Pd2Al3 (space group No. 164), Al-on-Pd antisite (Al_{Pd}) by r²SCAN + dilute-defect thermodynamics with r²SCAN vibrations (remark: not checked against measurements) -> log10 of the equilibrium concentration per lattice site at 400 °C (stoichiometric crystal) -4.4, log10 of the equilibrium concentration per lattice site at 400 °C (0.2 at.% excess Al) -2.7, log10 of the equilibrium concentration per lattice site at 400 °C (0.2 at.% excess Pd) -6.8
cleavage of the Si–O bond by the oxygen atom of NH2OH in a Si(OSiH3)F2-OSiH3 cluster representing SiO2 in water, 3 further explicit waters, etchant at 1 mol/L, associative path by ωB97M-V/SMD//B3LYP-D4 (remark: this method missed its lab check) -> gas-phase electronic part of the Gibbs energy barrier at 25 °C 82.1 kJ/mol, continuum solvation part of the Gibbs energy barrier at 25 °C -29.9 kJ/mol, zero-point part of the Gibbs energy barrier at 25 °C -9.5 kJ/mol, thermal enthalpy part of the Gibbs energy barrier at 25 °C -6.3 kJ/mol, entropic (-TΔS) part of the Gibbs energy barrier at 25 °C 14.2 kJ/mol
splitting of chemisorbed SiHF2 into adsorbed SiF2 and a hydrogen adatom on Si-terminated MoSi2(112) with the tetragonal structure by optB88-vdW//rev-vdW-DF2 (remark: the same calculation in rev-vdW-DF2 missed its lab check; no saddle, as the path falls straight to the products) -> energy of the proposed path's top above the adsorbed reactant 0.45 eV
4-atom Au cluster on bare β-Mo2N(001), lowest flat-lying form by DFT-PBEsol -> shortest Au-Au distance within the cluster 2.73 Å, shortest distance to a surface N atom 2.54 Å, net Bader charge on the cluster -1.74 e, net Hirshfeld spin moment on the cluster 0.0 μB, adhesion energy against the free cluster frozen in this shape (positive if bound) 10.41 eV
fcc Ir (space group Fm-3m), Mg on Ir's site next to a vacancy of Ir, in the lowest form on its migration path by DFT-r2SCAN (remark: the same calculation in PBEsol missed its lab check) -> relaxation volume -4.0 Å³
additional ruthenium atom in the amorphous Ta4N5 matrix, relaxed from the largest voids, mean over sites by DFT-r2SCAN (remark: a learned potential made the glass) -> Bader charge of Ru (at the easiest hop's saddle) 0.05 e, Bader volume of Ru (at the easiest hop's saddle) 17.1 Å³, magnetic moment of Ru (at the easiest hop's saddle) 0.0 μB, distance from Ru to its nearest atom (at the easiest hop's saddle) 2.08 Å
a-TiSi2O6, reaction Ti-O + H2O → Ti-OH + H-O of one molecule with one Ti-O bond, lowest found in a search over such bonds by r²SCAN on r²SCAN+rVV10 geometries (remark: barely checked against measurements; a learned potential made the glass; probably about 0.2 eV too low, to judge by coupled cluster on molecules; the search is unsure in glasses with a metal) -> transition-state energy (relative to the free gas and the empty glass) -0.37 eV
pair of neutral Ti and Ni atoms in vacuum, lowest electronic state found, spin-unrestricted by scalar-relativistic r²SCAN -> net number of unpaired spins (0.8 Å apart) 2, net number of unpaired spins (0.9 Å apart) 2, net number of unpaired spins (1 Å apart) 2, net number of unpaired spins (1.1 Å apart) 2, net number of unpaired spins (1.2 Å apart) 2, net number of unpaired spins (1.3 Å apart) 2